DFT results

We ran DFT-PBE on a (10-10) slab of anti-NiAs-type NbN (t$_{film}$ = 5.2 Å) and found that its WF is 3.53 eV. When NbN (phase not stated) is measured, the work function is 3.92 eV.